Relaxed structures from a DFT study of a Si vacancy near the interface of HfO2 on Si(001)

They can include metastable forms and reference structures, such as a clean host or a free molecule. Learned potentials proposed many of the starting structures, and made any amorphous part.

A periodic cell (H4Hf39O90Si103), relaxed in r2SCAN:
236
Lattice="10.8885 0 0 0 10.8885 0 -0.3885 -0.5417 31.6355" pbc="T T T"
Si 5.261 10.384 0.036
O 1.36 4.2 0.246
O 1.355 9.325 0.246
O 6.149 0.852 0.388
Si 2.533 3.077 0.541
Si 0.057 10.301 0.461
Si 0.141 5.229 0.668
Si 2.486 8.238 0.729
Si 7.77 3.396 0.811
Si 6.205 5.244 0.778
Si 1.264 1.273 1.678
Si 6.835 1.508 1.788
Si 4.203 4.194 1.871
Si 9.199 9.111 1.85
Si 4.08 9.509 1.868
Si 1.291 6.751 2.009
Si 7.253 7.118 1.968
Si 9.556 4.126 2.064
Si 2.672 0.028 3.148
Si 8.1 10.829 3.092
Si -0.003 2.6 3.21
Si 5.374 2.685 3.236
Si 5.512 8.174 3.193
Si 2.756 5.43 3.267
Si 10.774 8.107 3.305
Si 8.244 5.532 3.403
Si 9.469 1.274 4.529
Si 1.31 9.534 4.536
Si 4.001 1.352 4.59
Si 1.354 4.024 4.563
Si 6.77 4.075 4.574
Si 4.104 6.821 4.575
Si 6.758 9.578 4.585
Si 9.552 6.807 4.799
Si -0.069 -0.04 5.931
Si 5.376 0.002 5.945
Si 8.128 2.676 5.9
Si 2.681 8.163 5.901
Si 2.668 2.699 5.969
Si 0.029 5.375 6.001
Si 5.404 5.425 5.951
Si 8.101 8.207 5.982
Si 1.273 1.341 7.292
Si 6.745 1.355 7.303
Si 9.482 4.032 7.286
Si 4.027 4.071 7.323
Si 1.357 6.785 7.323
Si 6.745 6.81 7.302
Si 4.012 9.516 7.286
Si 9.467 9.525 7.345
Si 2.636 -0.023 8.629
Si 8.115 5.424 8.616
Si 8.086 -0.011 8.69
Si -0.076 2.691 8.668
Si 5.381 2.701 8.677
Si 2.675 5.423 8.708
Si -0.064 8.13 8.666
Si 5.351 8.142 8.652
Si 3.969 1.331 10.01
Si 9.448 1.359 10.036
Si 1.269 4.052 10.043
Si 6.75 4.097 9.992
Si 9.45 6.757 10.021
Si 1.296 9.51 10.003
Si 6.687 9.501 10.028
Si 4.029 6.79 10.059
Si -0.061 -0.01 11.353
Si 5.294 -0.035 11.385
Si 2.618 2.675 11.402
Si 8.09 2.754 11.361
Si -0.093 5.408 11.414
Si 5.385 5.402 11.393
Si 8.023 8.084 11.358
Si 2.633 8.153 11.378
Si 6.635 1.435 12.631
Si 9.413 9.496 12.592
Si 3.999 4.04 12.733
Si 1.298 6.778 12.735
Si 1.255 1.329 12.802
Si 9.426 4.064 12.806
Si 6.692 6.734 12.816
Si 3.94 9.492 12.799
Si 8.027 0.038 13.807
Si -0.155 8.149 13.968
Si 5.316 2.695 14.144
Si 2.691 5.412 14.1
Si 5.266 8.08 14.145
Si 2.587 -0.032 14.204
Si -0.08 2.72 14.177
Si 8.044 5.364 14.218
Si 6.71 9.599 15.155
Si 9.268 1.317 15.298
Si 9.499 6.772 15.418
Si 1.151 9.426 15.445
Si 1.339 4.101 15.52
Si 3.99 1.312 15.575
Si 6.629 4.022 15.623
Si 3.955 6.727 15.642
Si 8.12 8.332 16.439
Si 10.331 10.592 16.56
Si 0.359 5.873 16.724
Si 2.011 7.62 16.663
Si 5.568 -0.017 16.753
Si 7.71 2.283 16.794
Si 2.918 2.965 16.897
Si 5.155 5.2 17.107
O 9.187 9.473 17.204
O 6.663 1.095 17.331
O 6.975 7.644 17.326
O 4.038 4.018 17.585
O 10.546 0.443 18.016
H 8.415 2.815 17.985
O 4.993 9.889 17.955
H 2.185 8.053 18.066
O -0.024 5.43 18.23
O 2.331 2.344 18.294
O 5.727 5.764 18.536
Hf 5.941 8.005 19.021
Hf 9.179 10.238 19.299
Hf 0.943 1.407 19.443
O 7.672 8.99 19.4
O 1.616 10.299 19.516
O 3.867 7.887 19.563
Hf 3.621 9.994 19.684
O 10.52 2.847 19.762
O 8.53 6.161 19.841
O 8.023 0.895 19.875
O 4.26 1.065 19.907
O 5.91 3.017 20.016
Hf 10.063 4.867 19.952
Hf 3.872 3.179 20.165
O 10.059 8.751 20.303
Hf 6.774 4.967 20.433
O 2.41 4.562 20.461
O 8.443 3.779 20.622
O 5.434 9.736 20.607
O 6.467 7.145 20.75
O 10.428 0.389 20.768
Hf 6.176 0.918 20.751
O 4.749 5.068 21.024
O 2.018 1.974 21.055
Hf 3.263 6.618 21.118
Hf 8.333 7.857 21.181
Hf 9.14 2.019 21.358
O 0.282 5.284 21.535
Hf 0.793 9.584 21.46
O 1.45 7.649 21.569
O 2.882 10.075 21.609
O 7.574 9.879 21.887
O 7.247 1.947 22.165
O 3.973 2.891 22.207
Hf 1.599 3.815 22.268
O 4.352 7.665 22.301
O 9.07 6.344 22.419
O 10.589 2.836 22.538
O 6.838 4.939 22.477
O 5.177 0.488 22.611
Hf 3.135 0.886 22.703
Hf 5.641 9.104 22.719
O 2.96 5.432 22.917
O 10.11 8.736 22.862
Hf 0.092 6.763 23
O 0.964 -0.237 23.237
Hf 4.947 4.526 23.193
O 7.35 7.955 23.258
O 9.125 0.782 23.427
O 1.968 2.262 23.663
Hf 8.541 9.754 23.73
Hf 7.769 5.991 24.018
Hf 0.128 1.505 24.073
Hf 6.716 1.487 24.077
O 0.785 5.04 24.059
O 1.563 7.71 24.331
O 3.192 -0.268 24.417
O 5.92 3.245 24.364
O 6.563 10.351 24.402
O 5.657 5.984 24.484
O 4.884 8.555 24.712
O 9.849 6.653 24.846
Hf 2.539 5.976 24.95
O 3.593 4.219 25.067
O 8.473 4.41 25.243
Hf 1.501 9.58 25.198
O 5.021 1.332 25.533
O 0.173 2.879 25.531
O 8.685 9.599 25.728
O 0.61 0.425 25.779
O 7.879 1.498 25.797
Hf 10.455 4.823 25.788
Hf 4.645 10.268 25.812
O 7.559 7.011 25.855
Hf 5.587 7.243 26.059
Hf 4.312 2.983 26.385
O 3.633 6.752 26.483
O 1.353 5.683 26.559
Hf 9.307 7.759 26.585
O 0.192 8.763 26.661
O 2.896 9.48 26.669
Hf 7.739 3.269 26.879
O 5.88 4.164 26.884
O 6.01 9.164 27.021
Hf 7.877 -0.138 27.327
Hf 0.375 1.832 27.35
O 2.439 2.7 27.344
O 9.728 3.387 27.377
O 9.826 5.996 27.54
O 4.336 0.32 27.864
O 9.669 0.519 27.886
O 6.932 1.683 28.05
Hf 2.364 6.7 28.165
O 6.156 6.706 28.215
O 8.786 8.883 28.233
O 1.266 0.225 28.514
Hf -0.249 9.71 28.704
Hf 2.884 9.926 28.686
O 4.669 2.937 28.803
O 7.782 4.295 28.758
O 3.657 5.262 28.753
O 3.97 8.179 28.84
Hf 5.803 4.825 28.895
Hf 10.086 4.624 29.047
O 1.411 8.458 28.964
O 0.479 2.956 29.116
Hf 5.918 8.485 29.072
O 6.74 10.387 29.125
Hf 2.454 3.599 29.167
O 1.181 5.361 29.183
Hf 5.451 1.087 29.275
O 4.07 -0.391 30.356
O 10.111 10.096 30.584
O 2.84 2.353 30.714
O 5.595 5.019 30.841
H 7.633 2.484 31.003
O 9.831 5.112 30.963
O 5.768 8.628 31.085
H 2.707 7.052 31.163

A periodic cell (H4Hf39O90Si103, charge -2), relaxed in r2SCAN:
236
Lattice="10.8885 0 0 0 10.8885 0 -0.3885 -0.5417 31.6355" pbc="T T T"
Si 5.237 10.372 0.062
O 1.379 4.233 0.212
O 1.416 9.393 0.19
O 6.137 0.846 0.364
Si 0.134 10.392 0.518
Si 2.529 3.085 0.576
Si 0.141 5.238 0.671
Si 2.487 8.268 0.721
Si 7.731 3.374 0.797
Si 6.12 5.174 0.818
Si 1.3 1.315 1.676
Si 9.297 9.21 1.71
Si 6.836 1.483 1.791
Si 4.183 4.169 1.868
Si 7.163 7.014 1.861
Si 4.084 9.494 1.903
Si 9.533 4.121 2.038
Si 1.276 6.782 2
Si 8.16 10.815 3.045
Si 2.673 0.036 3.157
Si -0.014 2.607 3.197
Si 5.371 2.669 3.232
Si 2.748 5.442 3.25
Si 5.518 8.103 3.173
Si 10.754 8.172 3.251
Si 8.177 5.518 3.354
Si 9.45 1.28 4.519
Si 1.343 4.035 4.545
Si 1.305 9.522 4.533
Si 6.783 9.55 4.521
Si 4.01 1.343 4.596
Si 6.779 4.054 4.577
Si 4.086 6.828 4.576
Si 9.529 6.814 4.713
Si 5.401 -0.028 5.912
Si 10.812 -0.038 5.913
Si 8.123 2.664 5.913
Si 5.397 5.416 5.933
Si 2.671 8.16 5.907
Si 8.102 8.194 5.949
Si 2.66 2.7 5.956
Si 0.003 5.396 5.959
Si 1.267 1.338 7.281
Si 6.745 1.329 7.3
Si 9.479 4.042 7.272
Si 4.023 4.068 7.315
Si 1.334 6.782 7.314
Si 6.744 6.804 7.285
Si 4.025 9.508 7.274
Si 9.462 9.516 7.327
Si 2.639 -0.028 8.613
Si 8.114 5.424 8.609
Si 5.355 8.135 8.647
Si 8.083 -0.028 8.69
Si -0.08 2.695 8.655
Si 5.377 2.688 8.664
Si 2.664 5.419 8.697
Si -0.074 8.125 8.663
Si 3.966 1.323 10.004
Si 9.446 1.354 10.025
Si 1.266 4.048 10.04
Si 6.747 4.09 9.98
Si 4.024 6.784 10.049
Si 9.443 6.755 10.021
Si 1.295 9.506 9.993
Si 6.688 9.488 10.03
Si -0.061 -0.013 11.342
Si 5.292 -0.042 11.376
Si 2.615 2.668 11.396
Si 8.086 2.747 11.352
Si -0.095 5.406 11.407
Si 5.381 5.392 11.382
Si 2.63 8.146 11.371
Si 8.021 8.075 11.363
Si 6.632 1.427 12.627
Si 9.415 9.493 12.59
Si 4 4.029 12.727
Si 1.3 6.768 12.736
Si 1.252 1.321 12.798
Si 9.424 4.059 12.8
Si 6.688 6.721 12.815
Si 3.939 9.485 12.794
Si 8.026 0.031 13.794
Si -0.155 8.142 13.956
Si 5.315 2.685 14.134
Si 2.693 5.402 14.089
Si 5.266 8.069 14.137
Si 2.582 -0.039 14.196
Si -0.081 2.713 14.168
Si 8.042 5.357 14.211
Si 6.708 9.595 15.146
Si 9.263 1.309 15.289
Si 9.502 6.767 15.407
Si 1.144 9.419 15.436
Si 1.341 4.096 15.514
Si 3.989 1.302 15.57
Si 6.626 4.014 15.614
Si 3.957 6.712 15.633
Si 8.123 8.328 16.42
Si 10.33 10.587 16.546
Si 2.012 7.609 16.642
Si 5.568 -0.025 16.742
Si 0.361 5.869 16.709
Si 7.705 2.273 16.776
Si 2.92 2.96 16.887
Si 5.155 5.19 17.096
O 9.186 9.469 17.203
O 6.658 1.09 17.331
O 6.991 7.638 17.328
O 4.04 4.009 17.591
O 10.555 0.431 18.012
H 8.41 2.806 17.968
H 2.197 8.045 18.044
O 5 9.88 17.957
O -0.029 5.428 18.221
O 2.331 2.341 18.291
O 5.73 5.757 18.53
Hf 5.944 8.001 19.005
Hf 9.183 10.23 19.29
Hf 0.946 1.402 19.433
O 7.669 8.99 19.404
O 1.623 10.296 19.522
O 3.871 7.885 19.57
Hf 3.629 9.992 19.684
O 10.525 2.844 19.758
O 8.027 0.887 19.87
O 4.262 1.065 19.906
Hf 10.069 4.868 19.943
O 8.536 6.162 19.851
O 5.91 3.014 20.027
Hf 3.869 3.179 20.16
O 10.055 8.751 20.317
Hf 6.774 4.97 20.428
O 2.409 4.565 20.463
O 8.446 3.777 20.611
O 5.435 9.741 20.616
O 6.466 7.142 20.737
O 10.431 0.387 20.764
Hf 6.18 0.918 20.751
O 4.749 5.069 21.022
O 2.017 1.974 21.05
Hf 3.271 6.62 21.126
Hf 8.323 7.859 21.187
Hf 9.147 2.019 21.347
O 0.278 5.285 21.536
Hf 0.798 9.586 21.464
O 1.453 7.65 21.572
O 2.891 10.075 21.612
O 7.574 9.881 21.898
O 7.265 1.938 22.16
O 3.964 2.898 22.205
Hf 1.6 3.814 22.268
O 4.36 7.664 22.31
O 9.071 6.359 22.43
O 10.587 2.831 22.536
O 6.84 4.965 22.469
O 5.181 0.502 22.611
Hf 3.136 0.89 22.706
Hf 5.636 9.118 22.736
O 2.962 5.424 22.926
O 10.124 8.746 22.886
Hf 0.096 6.763 23.011
O 0.977 -0.226 23.23
Hf 4.958 4.526 23.198
O 7.343 7.959 23.261
O 9.124 0.776 23.448
O 1.966 2.268 23.663
Hf 8.541 9.748 23.747
Hf 7.769 5.996 24.034
Hf 0.129 1.504 24.08
Hf 6.732 1.489 24.082
O 0.779 5.034 24.061
O 5.962 3.25 24.317
O 1.58 7.697 24.328
O 3.208 -0.256 24.415
O 6.555 10.353 24.405
O 5.658 5.983 24.498
O 4.883 8.562 24.726
O 9.845 6.651 24.852
Hf 2.54 5.953 24.964
O 3.606 4.201 25.1
Hf 1.504 9.571 25.203
O 8.46 4.413 25.253
O 0.168 2.879 25.535
O 5.024 1.359 25.552
O 8.669 9.605 25.745
O 0.614 0.426 25.777
O 7.868 1.494 25.816
Hf 10.441 4.821 25.799
Hf 4.648 10.284 25.828
O 7.559 7.026 25.862
Hf 5.584 7.248 26.076
Hf 4.278 2.965 26.46
O 3.623 6.757 26.484
O 1.345 5.673 26.563
Hf 9.319 7.773 26.602
O 0.198 8.751 26.612
O 2.898 9.498 26.667
Hf 7.72 3.266 26.904
O 5.864 4.147 26.895
O 6.004 9.166 27.029
Hf 7.87 -0.136 27.354
Hf 0.364 1.832 27.361
O 2.406 2.696 27.383
O 9.717 3.389 27.374
O 9.818 6 27.542
O 4.338 0.322 27.886
O 9.663 0.524 27.902
O 6.931 1.679 28.082
Hf 2.351 6.693 28.174
O 6.136 6.702 28.231
O 8.803 8.89 28.254
O 1.263 0.231 28.51
O 3.637 5.24 28.741
Hf 2.874 9.929 28.696
O 4.653 2.915 28.802
O 7.771 4.299 28.762
O 3.944 8.17 28.83
Hf -0.261 9.739 28.782
Hf 5.779 4.816 28.929
O 1.386 8.46 28.939
O 0.448 2.953 29.128
Hf 10.064 4.626 29.061
Hf 5.891 8.479 29.094
O 6.731 10.377 29.138
Hf 2.418 3.595 29.223
O 1.164 5.363 29.188
Hf 5.45 1.08 29.331
O 4.054 -0.408 30.357
O 10.17 10.204 30.621
O 2.822 2.329 30.729
O 5.531 4.941 30.85
H 7.567 2.42 30.987
O 9.829 5.116 30.957
O 5.725 8.614 31.079
H 2.721 7.074 31.161

A periodic cell (H4Hf39O90Si103, charge -2), relaxed in r2SCAN:
236
Lattice="10.8885 0 0 0 10.8885 0 -0.3885 -0.5417 31.6355" pbc="T T T"
Si 5.566 10.658 0.109
O 1.262 9.097 0.222
O 1.17 4.02 0.258
Si 2.429 2.981 0.503
Si 0.08 10.213 0.515
Si 7.417 3.048 0.731
Si 10.812 5.009 0.686
O 4.249 9.985 0.725
Si 5.979 4.998 0.794
Si 2.243 7.926 0.819
Si 1.271 1.119 1.645
Si 9.209 9.073 1.697
Si 6.598 1.123 1.782
Si 7.041 6.822 1.849
Si 9.289 3.815 1.936
Si 4.052 4.017 1.856
Si 1.026 6.49 2.09
Si 3.773 9.125 2.067
Si 10.765 2.411 3.127
Si 8.072 10.633 3.068
Si 5.229 2.471 3.2
Si 5.409 7.891 3.211
Si 2.623 5.254 3.28
Si 8.036 5.285 3.309
Si 10.602 8.005 3.277
Si 2.511 10.711 3.253
Si 9.364 1.11 4.515
Si 1.218 3.834 4.535
Si 6.686 9.363 4.53
Si 3.895 1.156 4.612
Si 6.644 3.853 4.563
Si 3.966 6.64 4.611
Si 1.146 9.328 4.6
Si 9.387 6.601 4.69
Si 8.033 2.506 5.902
Si 5.291 5.229 5.946
Si 10.794 5.229 5.947
Si 2.573 7.994 5.938
Si 5.319 10.697 5.918
Si 2.552 2.526 5.962
Si 8 8.004 5.952
Si 10.69 10.688 5.953
Si 1.177 1.172 7.3
Si 6.668 1.171 7.302
Si 3.92 3.897 7.326
Si 9.389 3.887 7.271
Si 1.239 6.613 7.322
Si 6.645 6.632 7.291
Si 9.354 9.34 7.342
Si 3.943 9.352 7.285
Si 8.044 5.282 8.615
Si 2.575 10.717 8.628
Si 5.306 2.541 8.666
Si 10.734 2.555 8.661
Si 2.587 5.271 8.708
Si 5.284 7.989 8.655
Si 10.743 7.98 8.673
Si 8.005 10.71 8.702
Si 3.91 1.184 10.016
Si 9.382 1.212 10.03
Si 6.683 3.952 9.982
Si 9.376 6.618 10.031
Si 6.619 9.348 10.044
Si 1.234 9.366 10.001
Si 1.197 3.908 10.052
Si 3.958 6.644 10.053
Si 5.249 -0.163 11.395
Si -0.104 -0.134 11.35
Si 2.568 2.543 11.403
Si 8.04 2.627 11.355
Si 5.337 5.274 11.388
Si 10.745 5.287 11.417
Si 2.592 8.03 11.377
Si 7.98 7.963 11.375
Si 6.603 1.31 12.641
Si 9.38 9.383 12.608
Si 3.961 3.911 12.728
Si 1.263 6.663 12.734
Si 1.218 1.201 12.81
Si 9.385 3.941 12.806
Si 6.651 6.615 12.818
Si 3.9 9.375 12.81
Si 8.024 -0.053 13.823
Si -0.157 8.059 13.969
Si 5.291 2.583 14.139
Si 2.67 5.307 14.077
Si 5.259 7.989 14.147
Si 2.56 -0.141 14.223
Si -0.103 2.609 14.177
Si 8.027 5.271 14.209
Si 6.712 9.512 15.17
Si 9.275 1.208 15.337
Si 9.504 6.678 15.399
Si 1.329 4.004 15.502
Si 1.125 9.338 15.482
Si 3.98 1.206 15.591
Si 6.617 3.927 15.595
Si 3.94 6.627 15.612
Si 8.168 8.262 16.424
Si 10.323 10.498 16.648
Si 0.364 5.783 16.697
Si 2.012 7.517 16.658
Si 5.594 -0.083 16.766
Si 7.714 2.222 16.782
Si 2.919 2.896 16.876
Si 5.151 5.115 17.059
O 7.013 7.484 17.238
O 6.661 1.051 17.348
O 9.188 9.383 17.252
O 4.039 3.947 17.578
H 8.409 2.794 17.963
O 5.067 9.834 18.013
O 10.557 0.337 18.116
H 2.218 7.905 18.073
O -0.009 5.363 18.215
O 2.317 2.337 18.293
O 5.707 5.701 18.493
Hf 5.966 7.908 18.877
O 7.654 8.925 19.298
Hf 0.97 1.394 19.453
Hf 9.146 10.221 19.483
O 3.949 7.944 19.601
O 1.77 10.342 19.602
O 10.554 2.85 19.782
O 8.565 6.134 19.811
Hf 3.767 10.038 19.791
O 8.037 1.008 19.88
O 4.3 1.134 19.895
O 5.922 3.074 20.014
Hf 10.112 4.872 19.961
Hf 3.861 3.251 20.163
O 10.18 8.705 20.32
Hf 6.813 4.98 20.423
O 2.432 4.667 20.457
O 6.457 7.09 20.622
O 8.489 3.809 20.679
O 10.524 0.422 20.81
Hf 6.202 1.096 20.756
O 5.596 9.886 20.78
O 4.784 5.105 21.03
O 2.074 2.059 21.056
Hf 3.325 6.663 21.113
Hf 8.281 7.864 21.082
Hf 9.215 2.041 21.387
Hf 0.885 9.639 21.495
O 0.295 5.374 21.553
O 1.562 7.705 21.588
O 8.279 9.928 21.56
O 3.048 10.089 21.719
O 7.302 2.028 22.198
O 3.991 3.011 22.215
Hf 1.643 3.925 22.289
O 9.121 6.551 22.444
O 4.419 7.675 22.357
O -0.23 2.943 22.537
O 6.877 5.058 22.492
O 5.177 0.673 22.664
Hf 3.143 1.007 22.742
Hf 5.467 9.244 22.834
O 3.007 5.524 22.933
Hf 0.173 6.887 23.008
O 7.277 8.163 23.039
O 10.407 8.889 23.038
O 1.125 -0.022 23.196
Hf 4.982 4.652 23.217
O 9.253 0.89 23.37
Hf 8.657 9.863 23.579
O 2.032 2.423 23.708
Hf 7.801 6.173 23.993
Hf 0.191 1.637 24.089
Hf 6.746 1.593 24.095
O 0.854 5.177 24.079
O 6.755 10.448 24.185
O 5.916 3.359 24.421
O 1.693 7.842 24.357
O 3.256 -0.143 24.491
O 5.698 6.146 24.506
O 9.928 6.802 24.844
O 4.907 8.736 24.811
Hf 2.607 6.113 24.988
O 3.653 4.369 25.099
O 8.516 4.606 25.181
Hf 1.557 9.702 25.242
O 0.22 3.026 25.535
O 5.142 1.407 25.601
O 8.852 9.775 25.641
O 8.008 1.68 25.706
O 0.66 0.546 25.784
Hf 10.506 4.984 25.789
O 7.617 7.26 25.76
Hf 4.604 10.411 25.985
Hf 5.658 7.385 26.123
Hf 4.41 3.123 26.391
O 3.675 6.947 26.528
O 1.403 5.836 26.579
Hf 9.383 7.948 26.554
O 0.304 8.854 26.721
Hf 7.777 3.494 26.826
O 2.889 9.685 26.804
O 5.914 4.414 26.866
O 6.142 9.362 26.986
Hf 8.006 0.06 27.214
O 2.494 2.855 27.324
O 9.754 3.553 27.348
Hf 0.448 1.985 27.35
O 9.843 6.161 27.509
O 4.386 0.507 27.919
O 9.762 0.672 27.891
O 7.02 1.907 27.892
Hf 2.379 6.884 28.193
O 6.237 6.914 28.23
O 8.839 9.046 28.196
O 1.343 0.393 28.565
O 4.7 3.13 28.682
O 7.806 4.477 28.711
Hf -0.152 9.859 28.743
O 3.685 5.48 28.793
Hf 5.83 5.021 28.91
O 4.192 8.524 28.945
Hf 3.021 10.167 28.883
O 6.914 -0.219 29.021
Hf 10.105 4.774 29.031
O 1.567 8.653 29.036
O 0.522 3.136 29.066
Hf 6.166 8.751 29.086
Hf 5.626 1.366 29.225
Hf 2.495 3.764 29.157
O 1.191 5.541 29.177
O 4.497 0.073 30.452
O 2.754 2.451 30.644
O 10.218 10.11 30.605
H 7.194 2.195 30.845
O 5.513 4.84 30.825
O 9.768 5.047 30.946
O 6.133 8.994 31.061
H 2.609 6.79 31.304

A periodic cell (H4Hf39O90Si103), relaxed in r2SCAN:
236
Lattice="10.8885 0 0 0 10.8885 0 -0.3885 -0.5417 31.6355" pbc="T T T"
O 1.312 9.202 0.194
Si 5.403 10.504 0.216
O 1.257 4.084 0.27
Si 0.066 10.239 0.44
Si 2.48 3.011 0.497
Si 7.559 3.108 0.702
Si 6.081 5.041 0.744
Si 0.038 5.117 0.675
Si 2.432 8.11 0.682
O 8.224 7.889 1.354
Si 1.262 1.17 1.657
Si 6.61 1.181 1.678
Si 4.03 9.387 1.808
Si 4.129 4.062 1.878
Si 9.277 9.11 1.855
Si 9.397 3.918 1.951
Si 1.235 6.631 2.001
Si 7.077 6.836 1.995
Si 10.826 2.494 3.146
Si 8.054 10.745 3.069
Si 2.65 10.792 3.129
Si 5.323 2.521 3.187
Si 5.423 8.049 3.176
Si 2.702 5.322 3.263
Si 10.781 8.023 3.311
Si 8.171 5.318 3.393
Si 9.43 1.177 4.502
Si 1.288 3.914 4.531
Si 1.299 9.435 4.548
Si 6.728 9.445 4.541
Si 3.966 1.223 4.578
Si 6.701 3.902 4.569
Si 4.045 6.706 4.579
Si 9.5 6.678 4.727
Si 2.622 2.591 5.936
Si 8.095 2.557 5.901
Si 5.361 5.301 5.932
Si 2.654 8.062 5.917
Si 8.068 8.079 5.944
Si 5.358 10.77 5.922
Si 10.785 10.753 5.911
Si -0.015 5.28 5.972
Si 1.239 1.244 7.277
Si 6.718 1.236 7.296
Si 9.446 3.94 7.27
Si 3.98 3.965 7.305
Si 1.312 6.686 7.313
Si 6.71 6.699 7.279
Si 3.997 9.416 7.284
Si 9.432 9.416 7.313
Si 2.618 -0.11 8.616
Si 8.09 5.336 8.605
Si 5.337 8.046 8.645
Si 8.066 -0.116 8.68
Si -0.099 2.608 8.653
Si 5.354 2.605 8.657
Si 2.645 5.331 8.696
Si -0.093 8.043 8.654
Si 3.949 1.247 10.001
Si 9.428 1.273 10.021
Si 1.246 3.969 10.038
Si 6.723 4.011 9.977
Si 4.005 6.704 10.046
Si 9.424 6.676 10.012
Si 1.275 9.428 9.991
Si 6.67 9.409 10.025
Si -0.07 -0.081 11.345
Si 8.077 2.68 11.348
Si 5.285 -0.108 11.377
Si 2.607 2.603 11.395
Si -0.107 5.34 11.406
Si 5.37 5.328 11.384
Si 8.014 8.01 11.358
Si 2.622 8.082 11.369
Si 6.627 1.367 12.627
Si 9.405 9.43 12.588
Si 3.987 3.973 12.728
Si 1.288 6.715 12.73
Si 1.249 1.262 12.797
Si 9.415 4 12.797
Si 6.68 6.667 12.811
Si 3.932 9.427 12.794
Si 8.028 -0.02 13.805
Si -0.153 8.098 13.969
Si 5.318 2.644 14.141
Si 2.688 5.357 14.095
Si 5.269 8.027 14.142
Si 2.59 -0.086 14.205
Si -0.078 2.668 14.167
Si 8.043 5.314 14.214
Si 6.711 9.551 15.16
Si 9.274 1.27 15.288
Si 9.496 6.731 15.419
Si 1.153 9.38 15.449
Si 1.338 4.055 15.518
Si 3.994 1.271 15.577
Si 6.628 3.983 15.622
Si 3.955 6.678 15.635
Si 8.138 8.308 16.451
Si 10.348 10.567 16.569
Si 0.359 5.832 16.72
Si 2.016 7.572 16.662
Si 5.582 -0.043 16.753
Si 7.725 2.251 16.782
Si 2.93 2.938 16.895
Si 5.164 5.175 17.115
O 9.201 9.454 17.217
O 6.685 1.062 17.33
O 7.001 7.626 17.353
O 4.049 3.99 17.588
O 10.569 0.434 18.021
H 8.439 2.787 17.966
O 5.013 9.88 17.974
H 2.2 7.99 18.069
O -0.019 5.412 18.234
O 2.334 2.329 18.29
O 5.726 5.755 18.544
Hf 5.954 8.018 19.025
Hf 9.19 10.266 19.308
O 7.676 9.023 19.408
Hf 0.958 1.429 19.459
O 1.644 10.325 19.54
O 3.888 7.922 19.582
Hf 3.65 10.032 19.708
O 10.535 2.868 19.781
O 8.049 0.935 19.896
O 4.297 1.099 19.923
O 8.554 6.188 19.858
O 5.938 3.05 20.045
Hf 10.085 4.892 19.974
Hf 3.903 3.211 20.195
O 10.072 8.785 20.315
O 2.444 4.602 20.479
Hf 6.797 4.992 20.455
O 5.452 9.771 20.64
O 8.469 3.812 20.66
O 10.45 0.415 20.781
Hf 6.207 0.943 20.78
O 6.486 7.163 20.751
O 2.049 2.013 21.066
O 4.778 5.108 21.057
Hf 3.299 6.666 21.141
Hf 8.345 7.892 21.181
Hf 9.169 2.046 21.386
O 0.312 5.331 21.549
Hf 0.82 9.629 21.48
O 1.482 7.695 21.583
O 2.911 10.115 21.634
O 7.59 9.941 21.891
O 7.266 1.989 22.199
O 4 2.939 22.237
Hf 1.633 3.867 22.285
O 4.385 7.717 22.332
O 9.099 6.399 22.431
O -0.261 2.888 22.547
O 6.863 4.978 22.512
O 5.193 0.528 22.643
Hf 3.15 0.926 22.73
Hf 5.662 9.167 22.753
O 2.991 5.495 22.936
O 10.151 8.794 22.869
Hf 0.123 6.822 23.008
Hf 4.965 4.594 23.223
O 1.016 -0.172 23.254
O 7.379 8.016 23.259
O 9.188 0.827 23.397
O 2.002 2.32 23.684
Hf 8.58 9.816 23.722
Hf 7.795 6.061 24.028
Hf 6.727 1.544 24.107
Hf 0.162 1.564 24.087
O 0.83 5.116 24.076
O 1.597 7.796 24.348
O 5.899 3.299 24.437
O 6.625 10.414 24.42
O 3.232 -0.213 24.463
O 5.686 6.06 24.511
O 4.928 8.629 24.761
O 9.89 6.731 24.855
Hf 2.58 6.075 24.972
O 3.617 4.318 25.085
O 8.522 4.488 25.231
Hf 1.554 9.651 25.246
O 0.21 2.951 25.536
O 5.073 1.372 25.59
O 8.766 9.676 25.721
O 0.646 0.487 25.798
O 7.955 1.591 25.765
Hf 10.504 4.902 25.791
O 7.601 7.082 25.871
Hf 4.669 10.326 25.882
Hf 5.638 7.316 26.105
Hf 4.385 3.077 26.371
O 3.664 6.871 26.517
O 1.395 5.774 26.576
Hf 9.348 7.833 26.595
O 0.253 8.813 26.713
O 2.926 9.585 26.762
Hf 7.784 3.37 26.863
O 5.929 4.3 26.881
O 6.08 9.252 27.055
Hf 7.943 -0.05 27.305
O 2.487 2.779 27.321
Hf 0.43 1.913 27.352
O 9.765 3.464 27.375
O 9.862 6.071 27.539
O 4.395 0.385 27.929
O 9.728 0.598 27.889
O 6.986 1.785 27.988
Hf 2.395 6.804 28.19
O 8.826 8.967 28.23
O 6.209 6.825 28.273
O 1.325 0.315 28.553
O 4.699 3.033 28.74
O 7.818 4.38 28.749
Hf -0.182 9.786 28.696
O 3.696 5.373 28.755
Hf 2.969 10.051 28.801
Hf 5.848 4.93 28.888
Hf 10.125 4.695 29.041
O 4.074 8.345 28.958
O 1.501 8.565 29.01
O 6.841 -0.36 29.134
O 0.532 3.046 29.098
Hf 2.506 3.688 29.137
Hf 6.032 8.624 29.138
O 1.215 5.45 29.186
Hf 5.544 1.226 29.262
O 4.302 -0.137 30.524
O 10.141 10.105 30.573
O 2.821 2.415 30.672
O 5.54 4.938 30.828
H 7.412 2.312 30.85
O 9.813 5.09 30.957
H 2.654 6.91 31.124
O 5.938 8.816 31.149
